When TiZn (P4/mmm) is calculated with DFT-PBEsol, the mean density of states in a window of roughly ±0.4 eV centred on EF is 1.008 states/eV per atom.

When the As_Se defect (site 3 of 4) in TiMo3Se8 (Pmm2) (1/16 substitution) is calculated with r2SCAN+rVV10, the mean density of states in a window of roughly ±0.4 eV centred on EF is 0.467 states/eV per atom.

We ran DFT-r2SCAN on the P_C defect in Hf4ZrC4 (I4/m) (1/16 substitution) and found that its mean density of states in a window of roughly ±0.4 eV centred on EF is 0.282 states/eV per atom.

We ran optPBE-vdW on Cu3AsS4 (P-43m) and found that its mean density of states in a window of roughly ±0.4 eV centred on EF is 0.491 states/eV per atom.

When InGa3N2As2 (Cmm2) is calculated with HSEsol, the mean density of states in a window of roughly ±0.4 eV centred on EF is 0.082 states/eV per atom.

When the Sn_Ge defect (4-fold site) in La2Rh4ZnGe3 (C222) (1/9 substitution) is calculated with rev-vdW-DF2, the mean density of states in a window of roughly ±0.4 eV centred on EF is 0.614 states/eV per atom.

When the neutral V_B defect (8-fold site) in ScRh3B4 (P63/m) (cell size N_atoms = 32) is calculated with DFT-r2SCAN, the mean density of states in a window of roughly ±0.4 eV centred on EF is 0.263 states/eV per atom.

When the neutral Hf_Fe defect in Hf3Ru4Fe (P4/mmm) (cell size N_atoms = 32) is calculated with DFT-r2SCAN, the mean density of states in a window of roughly ±0.4 eV centred on EF is 0.257 states/eV per atom, the spin polarisation of the electronic states near the Fermi level is 14.25 %, the total magnetic moment per cell is 13.5 Bohr magnetons and the largest local spin magnetic moment μ_spin is 3.506 Bohr magnetons.

We ran HSE03 on the Si_C defect (5-fold site) in Ti2Al2Hf2C5 (R-3m) (1/15 substitution) (remark: doubtful: the cells may differ in a second way, such as a distortion that only some of them made, so their differences needn't come from the stated change) and found that its mean density of states in a window of roughly ±0.4 eV centred on EF is 0.231 states/eV per atom.

We ran r2SCAN+D3(BJ)+SOC on the In_Au defect in L10 AuCu (P4/mmm) (1/16 substitution) and found that its mean density of states in a window of roughly ±0.4 eV centred on EF is 0.288 states/eV per atom.

When Bi substituting for As in Pd7ZnAs2Te2 (I4/mmm) (1 in 4) is calculated with DFT-HSE06, the mean density of states in a window of roughly ±0.4 eV centred on EF is 0.304 states/eV per atom.

When CrPdAs (P-62m) is calculated with DFT-PBEsol, the mean density of states in a window of roughly ±0.4 eV centred on EF is 0.607 states/eV per atom, the spin polarisation of the electronic states near the Fermi level is 20.73 % and the largest local spin magnetic moment μ_spin is 2.647 Bohr magnetons.

When Ge substituting for Si in IrPtSi (F-43m) (1 in 8) is calculated with DFT-PBEsol, the mean density of states in a window of roughly ±0.4 eV centred on EF is 0.323 states/eV per atom.

When the neutral V_Ta defect in K3TiTa2O9 (P-3m1) (cell size N_atoms = 30) is calculated with DFT-PBEsol (remark: doubtful: the cell, or its vacuum, may be too small for this result), the mean density of states in a window of roughly ±0.4 eV centred on EF is 0.399 states/eV per atom.

We ran DFT-HSE06 on the neutral V_Ta defect in Ta3Pt (Pm-3n) (cell size N_atoms = 32) and found that its mean density of states in a window of roughly ±0.4 eV centred on EF is 0.624 states/eV per atom.

We ran SCAN+rVV10 on the neutral V_Pd defect (site 1 of 3) in Ca2Pd4ZnSb3 (P-4m2) (cell size N_atoms = 30) and found that its mean density of states in a window of roughly ±0.4 eV centred on EF is 0.427 states/eV per atom.

When the Ge_Nb defect in L12 NbRu3 (12.5% Ge-doped) is calculated with MVS, the mean density of states in a window of roughly ±0.4 eV centred on EF is 1.068 states/eV per atom.

We ran AM05 on B2 nickel monoaluminide and found that its mean density of states in a window of roughly ±0.4 eV centred on EF is 0.445 states/eV per atom.

When the In_Al defect in Zr3AlC2 MAX phase (1/6 substitution) is calculated with DFT-HSE06, the mean density of states in a window of roughly ±0.4 eV centred on EF is 0.220 states/eV per atom.

We ran HISS on the In_Zn defect in Ti2ZnSb3 (P-4m2) (1/4 substitution) and found that its mean density of states in a window of roughly ±0.4 eV centred on EF is 0.437 states/eV per atom.

When the neutral Vac_Se defect (site 5 of 8) in WMo2VSe8 (P3m1) (cell size N_atoms = 36) is calculated with DFT-HSE06, the mean density of states in a window of roughly ±0.4 eV centred on EF is 0.050 states/eV per atom, the spin polarisation of the electronic states near the Fermi level is 28.88 %, the total magnetic moment per cell is 3.026 Bohr magnetons and the largest local spin magnetic moment μ_spin is 1.252 Bohr magnetons.

We ran DFT-PBEsol on the Cu_Ir defect in D019 MoIr3 (1/18 substitution) and found that its mean density of states in a window of roughly ±0.4 eV centred on EF is 0.642 states/eV per atom.

We ran DFT (LDA) on the Se_S defect in rock-salt yttrium monosulfide (Fm-3m) (25% Se-doped) and found that its mean density of states in a window of roughly ±0.4 eV centred on EF is 0.455 states/eV per atom.

We ran WC on a neutral Ti vacancy in Sr2Ti2O5 (P4/mmm) (36-atom cell) and found that its mean density of states in a window of roughly ±0.4 eV centred on EF is 0.322 states/eV per atom.

When Sc5HfAg4 (P4/mmm) is calculated with DFT-PBEsol, the mean density of states in a window of roughly ±0.4 eV centred on EF is 1.080 states/eV per atom.

We ran DFT-PBEsol on Rh3Co4 (I4/mmm) and found that its mean density of states in a window of roughly ±0.4 eV centred on EF is 1.392 states/eV per atom, its spin polarisation of the electronic states near the Fermi level is -16.25 % and its largest local spin magnetic moment μ_spin is 1.731 Bohr magnetons.

When ZnMnAsO (P4mm) is calculated with DFT-PBEsol (remark: doubtful), the mean density of states in a window of roughly ±0.4 eV centred on EF is 0.372 states/eV per atom.

We ran DFT-r2SCAN on CuCoNiS4 (Imma) and found that its mean density of states in a window of roughly ±0.4 eV centred on EF is 0.349 states/eV per atom.

We ran DFT-PBEsol on the Ta_Fe defect in L12 Fe3Ge (1/24 substitution) and found that its mean density of states in a window of roughly ±0.4 eV centred on EF is 0.976 states/eV per atom, its spin polarisation of the electronic states near the Fermi level is -40.94 %, its total magnetic moment per cell is 47.69 Bohr magnetons and its largest local spin magnetic moment μ_spin is 2.301 Bohr magnetons.

We ran r2SCAN+D3(BJ) on As substituting for Se (site 3 of 4) in Hf3TiSe8 (P2/m) (12.5% As) and found that its mean density of states in a window of roughly ±0.4 eV centred on EF is 0.241 states/eV per atom.

We ran DFT (LDA) on a neutral In vacancy in Ag4CuIn (P3m1) (24-atom cell) and found that its mean density of states in a window of roughly ±0.4 eV centred on EF is 0.311 states/eV per atom.

We ran HSEsol on HfZrV4 (F-43m) and found that its mean density of states in a window of roughly ±0.4 eV centred on EF is 1.622 states/eV per atom.